DFT results

According to r2SCAN+rVV10, CO adsorbed on InP(100)-(2×2), ending in P dimers with one H each (coverage 0.72 per nm², intact) (remark: at best metastable, as a reacted form is lower in r2SCAN+rVV10; a bond of the surface opens) has a shortest C_ads–P_surf bond distance of 1.66 Å and a maximum adsorption-induced C–O bond length change of 0.035 Å.